Calculated properties

Q: What does rev-vdW-DF2 give for NH2/Ru(10-15) (1.35 nm² cell)?
A: The Φ(θ = 0.7 nm⁻²) is 4.59 eV, the mean atoms-in-molecules (Bader) net charge per adsorbate at 0.7 per square nanometre is -0.34 e, the Φ(θ = 3.0 nm⁻²) is 3.73 eV, the mean atoms-in-molecules (Bader) net charge per adsorbate at 3.0 per square nanometre is -0.35 e, the Φ(θ = 5.9 nm⁻²) is 2.90 eV and the mean atoms-in-molecules (Bader) net charge per adsorbate at 5.9 per square nanometre is -0.36 e.

Task: estimate the scalar-relativistic PBE0 result for the Ar + Kr system (two neutral atoms in free space) (lowest electronic state found, relative to the separate atoms) (remark: the same calculation in r2SCAN missed its lab check on noble gases' repulsion below 80 eV).
Answer: pair interaction energy at an interatomic distance of 0.5 Å 1244.9 eV, pair interaction energy at an interatomic distance of 0.6 Å 709.4 eV, pair interaction energy at an interatomic distance of 0.7 Å 444.0 eV, pair interaction energy at an interatomic distance of 0.8 Å 294.4 eV, pair interaction energy at an interatomic distance of 0.9 Å 199.8 eV and pair interaction energy at an interatomic distance of 1 Å 136.5 eV